Calculations on orthorhombic As1 Ru1 Sb1 (P2_12_12_1) with DFT-r2SCAN yield an enthalpy of formation of -0.34 eV/atom. With DFT-r2SCAN, we obtain for monoclinic Cu2 La2 O35 Pd2 Sr13 Ti6 (Cm) an enthalpy of formation of -2.88 eV/atom.